First-principles data

With PET-OMat-S (machine-learned potential), we obtain for SnZn4SiGe2N8 in P1 a formation energy of -0.32 eV/atom.
With PBE+D3(BJ), we obtain for a sheet of ZrAsBr in P3m1 (1 layer) a formation energy of -0.90 eV/atom.